| crystal | case | method | remark | result |
|---|---|---|---|---|
| gas-phase reaction In(NEtMe)3 → InH(NEtMe)2 + MeN=CHMe | - | ωB97M(2)//PBE0-D3(BJ) | not checked against measurements | reaction enthalpy at 298 K 69.9 kJ/mol |
| the gas-phase silylation TiF4 + SiH2Cl2 → Ti(SiHCl2)F3 + HF | - | ωB97M-V//ωB97X-D3(BJ) | not checked against measurements | reaction enthalpy at 298 K 195.4 kJ/mol; Gibbs energy of reaction at 100 °C and 1 bar 193.5 kJ/mol; Gibbs energy of reaction at 200 °C and 1 bar 194.0 kJ/mol; Gibbs energy of reaction at 300 °C and 1 bar 194.6 kJ/mol; Gibbs energy of reaction at 400 °C and 1 bar 195.2 kJ/mol |
| gas-phase abstraction from AlH(CH3)2 by CH3 to form Al(CH3)2 and CH4 | - | CCSD(T)//ωB97X-D3(BJ) | - | reaction enthalpy at 298 K -78.5 kJ/mol |
| gas-phase reaction Al(N(CH3)2)2(acac) → Al(N(CH3)2)(CH3N)(acac) + CH3 | acac: acetylacetonate | RPBE//PBE0-D3(BJ) | not checked against measurements | reaction enthalpy at 298 K 309.0 kJ/mol |
| the gas-phase ligand exchange CuI + SiH2Cl2 → CuCl + SiH2ClI | - | PW6B95-D3(BJ)//ωB97X-D3(BJ) | not checked against measurements | reaction enthalpy at 298 K 61.0 kJ/mol |
| the gas-phase reaction cyclo[CH(SiI3)CHCHCHCH] → Cp + SiI3 | - | r²SCAN-D4//PBE0-D3(BJ) | not checked against measurements | reaction enthalpy at 298 K 248.0 kJ/mol |
| the gas-phase reaction TaMe5 + H2O → TaMe4(OH) + CH4 | - | r²SCAN-D4//PBE0-D3(BJ) | not checked against measurements | reaction enthalpy at 298 K -176.5 kJ/mol |
| gas-phase reaction Ga(OtBu)3 + HF → GaF(OtBu)2 + tBuOH | - | PBE0-D3(BJ) | not checked against measurements | reaction enthalpy at 298 K -20.3 kJ/mol; reaction entropy at 298 K and 1 bar 56 J/(mol K) |
| gas-phase reaction SbH2Ph → SbH + C6H6 | - | PBE0-D3(BJ) | not checked against measurements | reaction enthalpy at 298 K 67.3 kJ/mol; reaction entropy at 298 K and 1 bar 107 J/(mol K) |
| gas-phase reaction Hf(NHtBu)(OMe)3 → Hf(NH2)(OMe)3 + Me2C=CH2 | - | CCSD(T)//PBE0-D3(BJ) | not checked against measurements | reaction enthalpy at 298 K 70.7 kJ/mol |
| the gas-phase ligand exchange MoF6 + SiCl4 → MoClF5 + SiCl3F | - | CCSD(T)//ωB97X-D3(BJ) | not checked against measurements | reaction enthalpy at 298 K -29.7 kJ/mol |
| gas-phase reaction Zn(NEt2)2 → ZnH(NEt2) + EtN=CHMe | - | CCSD(T)//PBE0-D3(BJ) | not checked against measurements | reaction enthalpy at 298 K 97.7 kJ/mol |